Q: What does r2SCAN+rVV10 give for the reaction Ge-O-H* + Ti(OMe)4 → Ge-O-Ti(OMe)3* + MeOH (next cycle's ligand exchange; following O-H* + GeCl4 → O-GeCl3* + HCl and then O-GeCl3* + H2O → O-GeCl2(OH)* + HCl and then O-GeCl2(OH)* + H2O → O-GeCl(OH)2* + HCl and then O-GeCl(OH)2* + H2O → O-Ge(OH)3* + HCl; the grafted Ge is bonded to one O of the surface) on hydroxylated α-cristobalite SiO2(101) (single silanols, 4.9 OH/nm²) (1.63 nm² cell)?
A: The H-O distance at the transition state (a bond that the reaction forms) is 1.25 Å, the Ti-O distance at the transition state (a bond that the reaction forms) is 2.15 Å, the O-H distance at the transition state (a bond that the reaction breaks) is 1.18 Å, the Ti-O distance at the transition state (a bond that the reaction breaks) is 2.05 Å and the lower bound on the transition state's imaginary frequency is 687 cm-1.